Computed values

a free-standing (100) slab of polar orthorhombic (Pca21) HfO2 with 8 cation layers (polar axis c, with 2 H2O taken up on each face per 25 Å² cell) was studied in HSE06 on r2SCAN+rVV10 geometries (remark: not checked against measurements; sensitive to the arrangement of H), where its absolute value of the vacuum-level discontinuity across the film equals 0.01 eV and its IP − IP_bare (each from the bulk valence band edge and averaged over both faces) equals -1.81 eV.